First-principles data

a-Er<sub>0.6</sub>Al<sub>0.4</sub>O<sub>1.5</sub> on top of 4H-SiC by dielectric-dependent PBE0 (remark: a learned potential made the glass; 4f levels left out) → theoretical band gap of the dielectric 6.342 eV
a-MgO on top of Si by r2SCAN with hybrid band edges (remark: a learned potential made the glass; this method failed its lab check) → conduction band offset (CBO, MgO relative to Si) 1.363 eV, valence band offset (VBO, barrier for holes) 3.18 eV
monolayer SiH stacked on monolayer GaSe by r2SCAN+rVV10 → interfacial binding energy (E<sub>b</sub>) 8.12 meV Å⁻², interlayer spacing 2.757 Å, interface dipole barrier -0.007 eV
junction between AlGaSb (62.5% Al) and AlGaSb (31.25% Al), coherently strained to (001)-oriented GaSb by HSE06+SOC → CBO (Al<sub>0.3125</sub>Ga<sub>0.6875</sub>Sb − Al<sub>0.625</sub>Ga<sub>0.375</sub>Sb) -0.181 eV, VBO (Al<sub>0.625</sub>Ga<sub>0.375</sub>Sb − Al<sub>0.3125</sub>Ga<sub>0.6875</sub>Sb) -0.137 eV, theoretical band gap E<sub>g</sub> of Al<sub>0.625</sub>Ga<sub>0.375</sub>Sb 1.302 eV, theoretical band gap E<sub>g</sub> of Al<sub>0.3125</sub>Ga<sub>0.6875</sub>Sb 0.984 eV
bixbyite Gd<sub>2</sub>O<sub>3</sub> (110) with a cubic BeSe (110) overlayer by r2SCAN+rVV10 with HSE06 band edges (remark: 4f levels left out) → VBO (BeSe − Gd<sub>2</sub>O<sub>3</sub>) 2.18 eV, CBO (BeSe − Gd<sub>2</sub>O<sub>3</sub>) 0.12 eV
V on AlGaN<sub>2</sub> (10-10) by r2SCAN → interface energy E<sub>int</sub> 0.51 J/m^2
amorphous-SiO<sub>2</sub>/mostly crystalline HfO<sub>2</sub> interface with an oxide layer of B and Hg in a 75:25 ratio by r2SCAN with HSE06's opening (remark: a learned potential made the glass) → theoretical band gap E<sub>g</sub> of the slab 3.560 eV
TiSi on AlN (000-1) by r2SCAN → interface energy E<sub>int</sub> 2.91 J/m^2
hexagonal YSi<sub>2</sub> (10-10)/cubic Y<sub>3</sub>Al<sub>5</sub>O<sub>12</sub> (100) junction by r2SCAN+rVV10 → shortest film–substrate distance 1.70 Å, potential step due to the interface dipole 1.66 eV
cubic HfO<sub>2</sub> (110) with an orthorhombic GeAsSe (001) overlayer by r2SCAN+rVV10 with HSE06 band edges → VBO (GeAsSe − HfO<sub>2</sub>) 0.23 eV, CBO (GeAsSe − HfO<sub>2</sub>) -2.93 eV
crystalline AgAl/a-Al<sub>2</sub>O<sub>3</sub> gate stack, with 2 O/nm² at the interface by r2SCAN with HSE06 band edges (remark: a learned potential made the glass; doubtful) → hole injection barrier 4.48 eV
junction between Ge and SiGe (65.625% Ge), coherently strained to (001)-oriented Si by HSE06+SOC → CBO (Si<sub>0.34375</sub>Ge<sub>0.65625</sub> − Ge) -0.156 eV, VBO (Ge − Si<sub>0.34375</sub>Ge<sub>0.65625</sub>) 0.369 eV, theoretical band gap E<sub>g</sub> of Ge 0.455 eV, theoretical band gap E<sub>g</sub> of Si<sub>0.34375</sub>Ge<sub>0.65625</sub> 0.668 eV
hexagonal La (0001)/wurtzite-stannite Cu<sub>2</sub>HgSiS<sub>4</sub> (010) junction by r2SCAN+rVV10 (remark: this method failed a lab check: work of separation) → work of separation 2.30 J/m^2
Pnma CaTiO3(010) on I-42d ZnSnP2(100) by r2SCAN+rVV10 with HSE06 band edges → VBO (CaTiO<sub>3</sub> − ZnSnP<sub>2</sub>) -2.44 eV, CBO (CaTiO<sub>3</sub> − ZnSnP<sub>2</sub>) -0.23 eV
Tl on Cd2SeTe(110) by r2SCAN → interface energy E<sub>int</sub> 0.23 J/m^2
monoclinic Nb<sub>2</sub>O<sub>5</sub> (001)/orthorhombic K<sub>2</sub>Se<sub>3</sub> (110) junction by r2SCAN+rVV10 → work of separation 0.53 J/m^2, shortest film–substrate distance 2.53 Å, potential step due to the interface dipole 1.02 eV